Simulation summary

crystal	space group	method	remark	excess enthalpy over a mechanical mixture of R-3m InS and R-3m InSe [meV atom⁻¹]
ordered InSe0.75S0.25	Pm	MS-B86bl	doubtful: it includes the strain energy of another functional's geometry	2.366
ordered InSe0.25S0.75	Pm	MS-B86bl	doubtful: it includes the strain energy of another functional's geometry	2.254